First-principles data

With HSEsol, we obtain for the (010) surface of In3Al2P3Sb2 (Cm) (8.4 Å film) a CBM depth below vacuum of 3.9 eV. With LDA, we obtain for B_C in trigonal Si11C (No. 156) (1 of 4 replaced) (remark: doubtful: it includes the strain energy of another functional's geometry) a substitution energy of -1.3 eV.